DFT results

## α-BeH$_2$ in Ibam, #72
r2SCANh results
theoretical E$_g$ (direct): 6.72 eV
density: 0.78 g/cm³
E$_{hull}$ (compound itself excluded from the hull): -95 meV atom⁻¹
experimental value: BeH2 (amorphous): density 0.65 g/cm³ (298 K)